## rhombohedral RbSmO2(0001)/zircon-type TaBO4(100) stack
r2SCAN+rVV10 results
work of separation per unit area: 0.322 J/m^2
shortest interatomic distance across the interface: 2.99 Å
interface dipole potential: -2.54 eV

## I4/mmm CaO2(001) on Fm-3m SrS(100)
r2SCAN+rVV10 results
work of separation per unit area: 0.475 J/m^2
shortest interatomic distance across the interface: 2.58 Å
interface dipole potential: -0.163 eV